Calculated properties

Compound	Symmetry	Method	Result
K4(S4)(SH)2	No. 1	r2SCAN+rVV10	net magnetic moment 0.00 μB per atom
BaGeAs2	I-42d	r2SCAN meta-GGA	net magnetic moment 0.00 μB per atom
NaSiSe2	No. 10	HSE06 hybrid DFT	theoretical band gap 1.82 eV
Li4Ru6Ga2Al5	No. 139	r2SCAN meta-GGA	volume 14.7 Å³ per atom